DFT results

formula, space group, system, functional, result, experiment
SrLa4, I4/mmm, -, PET-OMat-S (machine-learned potential), bulk modulus 19 GPa, -
SnGe₃SeTe₃, Cm, "neutral Ge on the Sn site, 48-atom cell, from the pure elements", PET-MAD-S 1.6 (machine-learned potential), defect formation energy 0.4 eV, -
Hf₂Zr₂TaS₁₀, P3̄m1, "neutral S monovacancy (site 5 of 5), 45-atom cell", r2SCAN+D3(BJ), density of states within about 0.4 eV of the Fermi level 0.356 states/eV per atom, -
BaZnBiSb (100) surface, I4/mmm, 9.1 Å film, HSE06, calculated band gap 0.0 eV, -
ScTe, Cmcm, -, r²SCAN, calculated band gap 0.0 eV, -
Ti₂Si (112̄0) surface, P6₃/mmc, 8.8 Å film, r2SCAN+rVV10, calculated band gap 0.0 eV, -
HfZrO (112̄0) surface, P3m1, 6.5 Å film, PBEsol, work function 3.1 eV, -
A15 Ti₃Pt, -, "Pd-on-Pt substitution, 1 in 8", SevenNet-0 (machine-learned potential), substitution energy 1.0 eV, -
TlTaSe₃, Pnma, -, HSE06, calculated band gap 0.9 eV, -
Na₂PdO₃, C2/m, "Li-on-Na substitution (site 2 of 3), 1 in 12", PET-OMat-S (machine-learned potential), substitution energy -0.9 eV, -
CuO, P42/mmc, -, HSE06, calculated band gap 0.0 eV, -
GeBi₂Te₄, R3̄m, "Hf-on-Bi substitution, 1 in 8", TM, calculated widest gap near the Fermi level 0.891 eV; calculated gap between filled and empty levels 0.000 eV, undoped GeBi2Te4 (R-3m): optical gap 0.23 eV (298 K)